First-principles data

Crystal	Symmetry	System	measured	Theory	Remark	Result
monoclinic In2Ga2AlP5	No. 8	(010) facet, 4.0 Å slab	-	HSE06@PBE	-	VBM depth below vacuum 6.03 eV
tetragonal CsO2	No. 139	neutral C in an interstitial position (C_{i}), -2% biaxial strain in the (001) plane, 24-atom supercell	-	LDA	-	electronic density of states near the Fermi level (within about 0.4 eV) 0.792 states/eV per atom
collapsed tetragonal CaFe2As2	No. 139	(101) facet, 3.7 Å slab	-	PBEsol	doubtful	VBM depth below vacuum 4.79 eV
alpha-Li2O	-	(111) facet, 13.4 Å slab	-	PBEsol+D3	doubtful: it includes the strain energy of another functional's geometry	surface energy γ 0.97 J m⁻²
W2S3Se	-	neutral Se-on-S antisite (site 3 of 3) in a sheet, 36-atom cell	-	HSE06@PBE	doubtful	electron affinity (EA) 3.11 eV
orthorhombic BaAg2SnS4	No. 23	-	band gap = 1.77 eV (orthorhombic, single crystal)	PBEsol	-	calculated width of the largest electronic gap close to EF 0.271 eV; calculated energy gap between occupied and unoccupied states 0.271 eV
SrMgSeTe	R3m	(11-20) surface, 8.7 Å film	-	PBE	-	VBM depth below vacuum 4.58 eV
cubic Cs6TeSF2	No. 225	-	-	PBEsol	doubtful: the cell and its end members may not have kept one structure	Cs3TeF–Cs3SF mixing energy (Pm-3m endmembers as reference) 5.579 meV atom⁻¹
AlNbO4	Pbcn	N substituting for O (next to 1 Al and 2 Nb), 1 in 32	-	PBEsol	-	energy of substitution 5.05 eV
TaNb2P3	P-6m2	V substituting for Nb, 1 in 8	-	r2SCAN	-	electronic density of states near the Fermi level (within about 0.4 eV) 0.250 states/eV per atom
epsilon-Fe2N-type W2C	-	substitutional Cl impurity at the C site (ClC) (site 1 of 2), 1 of 9 replaced	-	LAK	-	electronic density of states near the Fermi level (within about 0.4 eV) 0.502 states/eV per atom
YPtSb	F-43m	-	-	PET-MAD-S 1.6 (machine-learned potential)	-	enthalpy of formation -1.37 eV per atom
zinc-blende CdS	F-43m	(110) surface, 12.4 Å film	CdS (phase not stated): ionisation energy = 6.7 eV (single crystal, (110) face, 1x1 surface)	WC	-	VBM depth below vacuum 5.94 eV
3R-WS2	-	2D sheet, thickness of 2 layers	-	rev-vdW-DF2	-	average nearest-neighbor distance ⟨dNN⟩ 2.416 Å; geometric thickness (center to center of the outermost atoms) 9.363 Å; mean interlayer d-spacing 6.209 Å
diamond cubic Si	No. 227	(001) facet, 8.2-Å-thick slab passivated with hydrogen	-	LDA	-	electron affinity (EA) 3.90 eV
triclinic Ga10AlInP10As2	No. 1	neutral P monovacancy (VP) (site 6 of 10), 24 atoms/cell	-	PBE	-	calculated energy gap between occupied and unoccupied states 0.000 eV
monoclinic AlBN2	No. 8	(010) facet, 5.3 Å slab	-	PBEsol	doubtful: it includes the strain energy of another functional's geometry	surface energy γ 2.05 J m⁻²
rhombohedral CoRhAl4	No. 166	-	-	PBE	-	electronic density of states near the Fermi level (within about 0.2 eV) 0.504 states/eV per atom
trigonal Sb3TeSe2	No. 164	substitutional S impurity at the Te site (STe), 1 of 8 replaced	-	r2SCAN	doubtful: it includes the strain energy of another functional's geometry	energy of substitution -0.02 eV
TiNb2MoN4	P-6m2	(11-20) surface, 5.8 Å film	-	PBEsol	-	electronic density of states near the Fermi level (within about 0.2 eV) 0.678 states/eV per atom
monoclinic Hf5C2N3	No. 12	neutral B in an interstitial position (B_{i}), vs. pure elements, 30 atoms/cell	-	r2SCAN	doubtful: it includes the strain energy of another functional's geometry	formation energy E_f 4.10 eV
tetragonal SnGeO4	No. 109	(110) facet, 7.0 Å slab	-	PBE	-	VBM depth below vacuum 7.99 eV
wurtzite MgO	P63mc	(10-10) surface, 8.6 Å film	MgO (Fm-3m): ionisation energy = 6.7 eV (MIES)	PBEsol	-	VBM depth below vacuum 5.50 eV
S phase (MgCuAl2)	-	neutral Mg-on-Cu antisite defect (MgCu), 32 atoms/cell	-	r2SCAN	-	average outward movement of the atoms coordinating the defect site 0.152 Å; maximum change in position of a host atom 0.203 Å
trigonal Rb2SnF6	No. 164	(11-20) facet, 9.3 Å slab	-	r2SCAN	doubtful: it includes the strain energy of another functional's geometry	surface energy γ 0.32 J m⁻²
monoclinic Ni2Al5	No. 12	(100) facet, 4.4 Å slab	-	r2SCAN	-	workfunction 4.41 eV
hexagonal NbWTe4	No. 187	neutral W-on-Te antisite defect (WTe) (next to 3 Nb), vs. pure elements, 24 atoms/cell	-	rev-vdW-DF2	-	formation energy E_f 3.59 eV
rhombohedral TaW3	No. 166	(0001) facet, 5.6 Å slab	-	LDA	-	workfunction 3.86 eV
W2CO	P3m1	-	-	PBEsol	-	electronic density of states near the Fermi level (within about 0.2 eV) 0.357 states/eV per atom; mean magnitude of the group velocity on the Fermi surface 2.950 10⁵ m/s
rhombohedral ScGaN2	No. 166	substitutional Mg impurity at the Ga site (MgGa), 1 of 7 replaced	-	PBE	-	calculated width of the largest electronic gap close to EF 1.551 eV; calculated energy gap between occupied and unoccupied states 0.000 eV
tetragonal ZrTiO4	No. 119	substitutional Nb impurity at the Ti site (NbTi), biaxial ε∥ = -1% on (001), doping level 1/5	-	LDA	-	energy of substitution 1.36 eV
tetragonal SnSi2	No. 139	(100) facet, 5.0 Å slab	-	PBE	doubtful: it includes the strain energy of another functional's geometry	surface energy γ 0.40 J m⁻²